pristine Cu(111), inhibitor layer of trimethoxy(propyl)silane (bound by Si(nPr)(OMe)3 → SiC6H15O3* + ½ H2), 1.48 nm² cell, 0.7 molecules per nm²
functional: r²SCAN+rVV10
remark: this layer may not form
fraction of surface area covered by the molecules' vdW spheres: 0.35
widest opening diameter: 6.9 Å
mean height of the topmost atoms of the molecules above the surface: 6.3 Å

a-MoO₃ with 4.1 OH/nm² (Mo native oxide model), inhibitor layer of acetic acid (bound by AcOH + OH* → C2H3O2* + H2O), 1.46 nm² cell, 0.7 molecules per nm²
functional: r²SCAN+rVV10
remark: one patch of a glass that a learned potential made
fraction of surface area covered by the molecules' vdW spheres: 0.13
widest opening diameter: 10.0 Å
mean height of the topmost atoms of the molecules above the surface: 2.6 Å